In7AlP8 [R3m] | PET-MAD-S 1.6+D3(BJ) (machine-learned potential) (remark: without LO-TO splitting) | top optical phonon 442 cm-1
L10 MnPd [P4/mmm, no. 123] | r2SCAN meta-GGA (remark: not the ground state; without LO-TO splitting) | top optical phonon 213 cm-1
Al2CuGaLa [I4mm, no. 107] | MACE-MPA-0 (machine-learned potential) (remark: without LO-TO splitting) | top optical phonon 278 cm-1
PtScSn [P6_3mc, no. 186] | PET-MAD-S 1.6 (machine-learned potential) (remark: without LO-TO splitting) | top optical phonon 239 cm-1